DFT results

PET-MAD-S 1.6+D3(BJ) (machine-learned potential) run on monoclinic CaCdI4 in #10 finished: lowest q = 0 optical phonon frequency ν_opt (minus sign if imaginary) = 45.78 cm⁻¹
HSE06@PBE run on orthorhombic HfPbS3(010) surface in #62, 5.7 Å thick film finished: electron affinity χ = 3.66 eV
SevenNet-0 (machine-learned potential) run on orthorhombic GaN3Sc2 in #71 finished: average volume per atom = 10.9 Å^3/atom
GGA-PBE run on trigonal K2PtSi2(11-20) surface in #164, 5.7 Å thick film finished: ionization energy = 3.03 eV
r2SCAN meta-GGA run on orthorhombic Al5As6Ga in #25 finished: calculated largest energy gap near the Fermi level = 1.777 eV, calculated energy separation between the highest filled and lowest empty states = 1.777 eV
rev-vdW-DF2 run on rhombohedral ordered Mg0.25Zn0.75SiN2 in #166 finished: calculated bandgap energy = 2.17 eV
GGA-PBEsol run on tetragonal strontium lanthanum gallate(100) surface in #107, 7.7 Å thick film finished: surface energy γ = 1.06 J/m2
DFT-LDA run on tetragonal AsSiTa(100) surface in #129, 7.0 Å thick film finished: work function φ = 4.61 eV